Al(CH3)I2 on Al-terminated ZrAl3(110) with the ZrAl₃-type (D0₂₃) structure by rev-vdW-DF2 (remark: some starts fell apart, so it may be short-lived) => shortest adsorbate-surface Al-Al bond length 2.80 Å, shortest Al–Zr bond length between adsorbate and surface 2.90 Å, shortest I–Al bond length between adsorbate and surface 2.76 Å, Al–C bond length in the adsorbate 2.01 Å, C–H bond length in the adsorbate 1.10 Å, longest Al-I bond length in the adsorbate 2.86 Å
hexagonal La2O3 in P-3m1, Y on La's site next to interstitial O, charge 0, at a 6-fold site of O, C1 symmetry, atom: the defect's O, with 1 O, 1 Y and 3 La as neighbours by r2SCAN => highest single-atom vibrational wavenumber with all other atoms frozen 687 cm-1, second-highest vibrational wavenumber from the single-atom partial Hessian (all other atoms frozen) 359 cm-1, single-atom vibrational frequency in the softest direction with all other atoms frozen 288 cm-1
N on Si's site with added H near the interface of pseudomorphic Si0.75Ge0.25 on Si(001), located in Si0.75Ge0.25, interface 1 at a distance of 0.3 Å by HSE06 (remark: one site in one model; this method missed its lab check) => 29Si isotropic hyperfine interaction at the main spin-bearing atom, charge state -1 -376.3 MHz
gas-phase reaction TiPhCl3 → TiCl3 + Ph by a collision-limit estimate on CCSD(T)//PBE0-D3(BJ) (remark: not checked against measurements) => log10(k∞,max/s⁻¹) at 400 °C -1.8